We ran HISS + one-dimensional multiphonon theory with HSE06 coupling on Ge substituting for Si adjacent to a Si vacancy defect in 4H-SiC (on the quasi-cubic site of Si and the quasi-cubic site of Si, net spin 2 μB at charge -2 and 1 μB at charge -3) (remark: the spin is unsure; the pair isn't bound at some charges; from an extrapolated curve; such values missed their lab check badly, and real capture can be far faster) and found that its direct multiphonon capture cross-section at 300 K (electron capture at charge -2) is 7.5e-21 cm².
When H in an interstitial position adjacent to the O self-interstitial in monoclinic HfO$_{2}$ [P2$_{1}$/c] (net spin 1 μB at charge 0 and 0 μB at charge -1) is calculated with r2SCAN + one-dimensional multiphonon theory with HSE06 coupling (remark: one charge is never the lowest (negative U); the host also self-traps holes; from an extrapolated curve; near or past the s-wave limit, so it only shows fast capture; such values missed their lab check badly, and real capture can be far faster), the direct multiphonon capture cross-section at 300 K (hole capture at charge -1) is 2.7e-14 cm².
We ran DD-r2SCAN + one-dimensional multiphonon theory with HSE06 coupling on Cd substituting for Ga adjacent to Zn substituting for Ga in GaN (net spin 1 μB at charge -1 and 0 μB at charge -2, in a metastable form at charge -2) (remark: the pair isn't bound at some charges; from an extrapolated curve; other routes probably dominate; such values missed their lab check badly, and real capture can be far faster) and found that its direct multiphonon capture cross-section at 300 K (hole capture at charge -2) is 6.2e-19 cm².
We ran DD-r2SCAN + one-dimensional multiphonon theory with HSE06 coupling on Ir substituting for Ti in rutile TiO$_{2}$ [P4$_{2}$/mnm] (net spin 3 μB at charge +2 and 2 μB at charge +1) (remark: depends on the cell's size; from an extrapolated curve; other routes probably dominate; such values missed their lab check badly, and real capture can be far faster) and found that its direct multiphonon capture cross-section at 300 K (electron capture at charge +2) is 1.8e-21 cm².
We ran HISS + one-dimensional multiphonon theory with HSE06 coupling on Au substituting for Ga in beta-Ga$_{2}$O$_{3}$ [C2/m] (on the Ga site with 6 O neighbours at a mean 2.00 Å, net spin 0 μB at charge +2 and 1 μB at charge +1) (remark: the host also self-traps holes; the repulsion is overstated; such values missed their lab check badly, and real capture can be far faster) and found that its direct multiphonon capture cross-section at 300 K (hole capture at charge +1) is 1.7e-20 cm².
When interstitial N in HfZrO4 [Pc] (net spin 0 μB at charge +1 and 1 μB at charge 0) is calculated with HISS + one-dimensional multiphonon theory with HSE06 coupling (remark: a lower electronic state was found; one vibration describes it poorly; the carrier changes its orbital on the way; the host also self-traps holes; such values missed their lab check badly, and real capture can be far faster), the direct multiphonon capture cross-section at 300 K (hole capture at charge 0) is 2.1e-18 cm².
When an As substitutional adjacent to a Sb substitutional in Si (net spin 1 μB at charge +1 and 0 μB at charge 0) is calculated with HSE06 + one-dimensional multiphonon theory (remark: it has rearranged away from the named sites; the pair isn't bound at some charges; one vibration describes it poorly; from an extrapolated curve; such values missed their lab check badly, and real capture can be far faster), the direct multiphonon capture cross-section at 300 K (hole capture at charge 0) is 4.8e-15 cm², the direct multiphonon capture cross-section at 150 K (hole capture at charge 0) is 5.4e-15 cm², the direct multiphonon capture cross-section at 450 K (hole capture at charge 0) is 4e-15 cm², the direct multiphonon capture coefficient at 300 K (hole capture at charge 0) is 7.5e-08 cm³/s and the activation energy of the capture cross-section near 300 K (hole capture at charge 0) is -0.01 eV.
We ran DD-r2SCAN + one-dimensional multiphonon theory with HSE06 coupling on O in an interstitial position in AlN (net spin 0 μB at charge 0 and 1 μB at charge -1) (remark: one charge is never the lowest (negative U); the carrier changes its orbital on the way; one vibration describes it poorly; from an extrapolated curve; such values missed their lab check badly, and real capture can be far faster) and found that its direct multiphonon capture cross-section at 300 K (electron capture at charge 0) is 6.9e-22 cm².
We ran DD-r2SCAN + one-dimensional multiphonon theory with HSE06 coupling on W on Al's site in alpha-Al2O3 [R-3c] (net spin 3 μB at charge 0 and 2 μB at charge -1) (remark: a lower state was found; other routes probably dominate; such values missed their lab check badly, and real capture can be far faster) and found that its direct multiphonon capture cross-section at 300 K (electron capture at charge 0) is 6.4e-18 cm².
We ran HISS + one-dimensional multiphonon theory with HSE06 coupling on interstitial H in zinc-blende GaP [F-43m] (net spin 1 μB at charge 0 and 0 μB at charge -1, in a metastable form at charge -1) (remark: one charge is never the lowest (negative U); such values missed their lab check badly, and real capture can be far faster) and found that its direct multiphonon capture cross-section at 300 K (electron capture at charge 0) is 2.3e-16 cm².
We ran HISS + one-dimensional multiphonon theory with HSE06 coupling on an O vacancy defect in tetragonal rutile SnO$_{2}$ (net spin 0 μB at charge +2 and 1 μB at charge +1) (remark: from an extrapolated curve; near or past the s-wave limit, so it only shows fast capture; such values missed their lab check badly, and real capture can be far faster) and found that its direct multiphonon capture cross-section at 300 K (electron capture at charge +2) is 6.7e-12 cm².
We ran HISS + one-dimensional multiphonon theory with HSE06 coupling on Ti on Si's site next to a vacancy of N in β-Si3N4 [P63/m] (on the N site with 3 Si neighbours at a mean 1.73 Å, net spin 1 μB at charge 0 and 0 μB at charge -1) (remark: a lower electronic state was found; other routes probably dominate; depends on where the coupling is taken; such values missed their lab check badly, and real capture can be far faster) and found that its direct multiphonon capture cross-section at 300 K (hole capture at charge -1) is 3.4e-24 cm².
When F in an interstitial position in alpha-quartz SiO$_{2}$ [P3$_{2}$21] (net spin 0 μB at charge +1 and 1 μB at charge 0, in a metastable form at charge 0) is calculated with DD-r2SCAN + one-dimensional multiphonon theory with HSE06 coupling (remark: the same atoms are lower as another defect; a lower electronic state was found; other routes probably dominate; such values missed their lab check badly, and real capture can be far faster), the direct multiphonon capture cross-section at 300 K (electron capture at charge +1) is 1.3e-17 cm².
When Hf substituting for Y in cubic Y$_{2}$O$_{3}$ (on the Y site with 6 O neighbours at a mean 2.28 Å, net spin 1 μB at charge 0 and 0 μB at charge -1, in a metastable form at charge -1) is calculated with HSE06 + one-dimensional multiphonon theory (remark: a lower electronic state was found; such values missed their lab check badly, and real capture can be far faster), the direct multiphonon capture cross-section at 300 K (electron capture at charge 0) is 1.8e-16 cm², the direct multiphonon capture cross-section at 150 K (electron capture at charge 0) is 7e-18 cm², the direct multiphonon capture cross-section at 450 K (electron capture at charge 0) is 8e-16 cm², the direct multiphonon capture coefficient at 300 K (electron capture at charge 0) is 3e-09 cm³/s and the activation energy of the capture cross-section near 300 K (electron capture at charge 0) is 0.11 eV.
We ran HSE06 + one-dimensional multiphonon theory on N substituting for O in c-In$_{2}$O$_{3}$ (net spin 2 μB at charge +3 and 1 μB at charge +2) (remark: from an extrapolated curve; such values missed their lab check badly, and real capture can be far faster) and found that its direct multiphonon capture cross-section at 300 K (electron capture at charge +3) is 1.5e-14 cm², its direct multiphonon capture cross-section at 150 K (electron capture at charge +3) is 3.8e-14 cm², its direct multiphonon capture cross-section at 450 K (electron capture at charge +3) is 8.7e-15 cm², its direct multiphonon capture coefficient at 300 K (electron capture at charge +3) is 3.8e-07 cm³/s and its activation energy of the capture cross-section near 300 K (electron capture at charge +3) is -0.04 eV.